Computed values

DFT-HSE06 run on P vacancy-H complex in the near-interface region of Al2O3 on In-terminated (001) InP, 2.0 Å into the InP from interface 1, the upper cation-terminated (001) face of InP against Al2O3 (remark: one site in one model; shallow levels aren't counted; the passivant doesn't stay bonded at the defect; includes a wider rearrangement of the stack; its depth differs with its charge) finished: equilibrium charge state with EF = E_VBM of InP = 2 e, stable charge state at the CBM of InP = 0.00 e